DFT results

According to r2SCAN on HSE06 geometries, the boron-yttrium pair ($\mathrm{B_{Al}}$–$\mathrm{Y_{Al}}$) in wurtzite AlN (P6$_3$mc, No. 186) (charge -1, spin 1/2, about Cs symmetry, nucleus: Al with 4 N at 1.85 to 1.90 Å, 4.6 Å from the atom with the most spin) has a ²⁷Al C$_Q$ of 2.40 MHz and a net unpaired spin inside the atomic Voronoi polyhedron of 0.007 electrons. At the HSE level, vanadium substituting for aluminum in alpha-Al$_2$O$_3$ (R$\bar{3}$c, No. 167) (charge -1, spin 3/2, about C3 symmetry, nucleus: Al with 6 O at 1.84 to 2.01 Å, 2.78 Å from the atom with the most spin, mean of 3 alike) shows a ²⁷Al C$_Q$ of 1.68 MHz, a nuclear quadrupole coupling asymmetry η of 0.68, a net unpaired spin inside the atomic Voronoi polyhedron of 0.005 electrons, an integrated p spin density inside the atomic PAW sphere of -0.001 electrons and a d-orbital spin population in the atom's PAW sphere of 0.002 electrons.